| Compound | Symmetry | Method | Electron band mass [m₀] |
|---|---|---|---|
| ordered In1.5Al0.5O3 | R32, #155 | PBEsol | 0.20 |